First-principles data

When a neutral vacant Se site (Va$_{\mathrm{Se}}$) (next to 1 Ga and 3 V) in rhombohedral CoGaSe$_{8}$V$_{3}$ [R3m, No. 160] (supercell of 26 atoms) is calculated with r²SCAN, the density of states within about 0.4 eV of the Fermi energy is 0.300 states/eV per atom, the DOS spin polarization near E$_{F}$ is 74.21 %, the total spin moment m$_{s}$ of the cell is 10 μB and the maximum atom-resolved spin moment is 1.785 μB.
When K2HfTeO6 [Fm-3m] is calculated with AM05, the calculated largest E$_{g}$ near the Fermi energy is 2.461 eV and the calculated occupied-unoccupied gap is 2.461 eV.
When a (10$\bar{1}$0)-oriented trigonal Ni$_{3}$Sr$_{2}$ surface [P$\bar{3}$m1, No. 164] (7.0 Å thick film) is calculated with WC, the workfunction is 1.96 eV.
When the (100) surface of Hf2Co2In [P4/mbm] (10.6 Å film) is calculated with MS-PBEl (remark: doubtful: it includes the strain energy of another functional's geometry), the surface formation energy is 1.87 J m⁻².
We ran r²SCAN on a (010)-oriented orthorhombic Al$_{2}$Fe$_{3}$ surface [Fdd2, No. 43] (9.2 Å thick film) and found that its net spin moment is 1.42 μ_B/atom.
We ran r²SCAN on a (100)-oriented tetragonal AsCd$_{4}$ISe$_{2}$ surface [I$\bar{4}$2m, No. 121] (9.3 Å thick film) and found that its electron affinity is 3.78 eV.
When neutral C at an interstitial site (C$_{\mathrm{i}}$) in monoclinic GaRh$_{5}$Y$_{6}$ [C2/m, No. 12] (supercell of 24 atoms) is calculated with r2SCAN+D3(BJ), the density of states within about 0.4 eV of the Fermi energy is 0.487 states/eV per atom.
We ran optB88-vdW on a (11$\bar{2}$0)-oriented trigonal CN$_{2}$NbTa$_{2}$ surface [P3m1, No. 156] (8.9 Å thick film) and found that its density of states within about 0.2 eV of the Fermi energy is 0.480 states/eV per atom.
When a substitutional Si impurity at the As site (SiAs) in tetragonal AsSc$_{4}$Se$_{3}$ [I4/mmm, No. 139] (1 out of 4) is calculated with HSE12, the density of states within about 0.4 eV of the Fermi energy is 0.311 states/eV per atom.
We ran HSE06+D3(BJ) on a substitutional Sb impurity at the S site (Sb$_{\mathrm{S}}$) (site 1 of 4) in hexagonal MoNb$_{2}$S$_{8}$V [P$\bar{6}$m2, No. 187] (12.5% Sb-doped) and found that its density of states within about 0.4 eV of the Fermi energy is 0.191 states/eV per atom, its DOS spin polarization near E$_{F}$ is -26.44 %, its total spin moment m$_{s}$ of the cell is 0.172 μB and its maximum atom-resolved spin moment is 1.042 μB.
When a (110)-oriented orthorhombic palladium monosilicide surface (7.3 Å thick film) is calculated with OFR2, the density of states within about 0.2 eV of the Fermi energy is 0.312 states/eV per atom.
We ran r2SCAN+SOC on the (0001) surface of Ta5Mo2 [R-3m] (6.5 Å film) and found that its calculated electronic band gap is 0.00 eV.
When a neutral vacant Si site (VSi) in orthorhombic Ca$_{5}$InSi$_{2}$ [Fmmm, No. 69] (32-atom supercell, referenced to the pure elements) is calculated with r²SCAN, the formation energy is 1.55 eV.
When a (010)-oriented orthorhombic ordered Cs$_{0.5}$Li$_{0.5}$CuBr$_{2}$ surface [I222, No. 23] (12.5 Å thick film) is calculated with HSE, the calculated electronic band gap is 3.98 eV.
When orthorhombic ordered SrBiCuS$_{2}$Te$_{0.5}$Se$_{0.5}$ [Amm2, No. 38] is calculated with r2SCAN-L (remark: doubtful: it includes the strain energy of another functional's geometry), the energy relative to the composition-weighted average of SrBiCuS$_{2}$Se and SrBiCuS$_{2}$Te in their Cmcm forms is 4.843 meV per atom.
When the (110) surface of In5PAs4 [I4/mmm] (11.2 Å film) is calculated with MACE-MPA-0 (machine-learned potential), the surface formation energy is 0.24 J m⁻².
We ran LDA on the (110) surface of C49 TiSi2 [Cmcm] (17.0 Å film) and found that its density of states within about 0.2 eV of the Fermi energy is 0.359 states/eV per atom.
We ran r²SCAN on a substitutional Pb impurity at the Hf site (PbHf) in tetragonal HfNi$_{2}$Si$_{2}$ [I4/mmm, No. 139] (1 out of 5) and found that its density of states within about 0.4 eV of the Fermi energy is 0.500 states/eV per atom.
We ran rVV10 on a neutral Se vacancy (site 3 of 4) in In3GaSe4 [R3m] (32-atom cell) and found that its average outward displacement of the defect's nearest neighbors is 0.273 Å and its maximum host-atom displacement is 0.690 Å.
When monoclinic ordered W$_{0.5}$Mo$_{0.5}$S$_{1.5}$Te$_{0.5}$ [Pm, No. 6] is calculated with LDA (remark: doubtful: it includes the strain energy of another functional's geometry), the formation energy from the elements is -0.84 eV atom⁻¹.
We ran MACE-MPA-0 (machine-learned potential) on a substitutional Ag impurity at the Mg site (AgMg) (next to 3 Mg, 3 Pd and 1 Zn) in trigonal Mg$_{6}$Pd$_{2}$Zn [P$\bar{3}$m1, No. 164] (1 out of 24) (remark: doubtful: the cell, or its vacuum, may be too small for this result) and found that its substitutional energy is -0.07 eV.
When a substitutional Ge impurity at the vanadium site (Ge$_{\mathrm{V}}$) (site 1 of 2) in orthorhombic barium metavanadate [C222, No. 21] (1 out of 6) is calculated with TASK, the calculated largest E$_{g}$ near the Fermi energy is 2.613 eV and the calculated occupied-unoccupied gap is 0.833 eV.
When a substitutional Na impurity at the Hf site (NaHf) (site 1 of 2) in rhombohedral Hf$_{5}$N$_{6}$Ti [R32, No. 155] (1 out of 20) is calculated with r²SCAN, the substitutional energy is 2.61 eV.
We ran PET-OMAD-S (machine-learned potential) on neutral Cu on the In site (CuIn) in trigonal CuIn$_{3}$La$_{3}$Pd$_{2}$ [P31m, No. 157] (27-atom supercell, referenced to the pure elements) and found that its formation energy is 1.12 eV.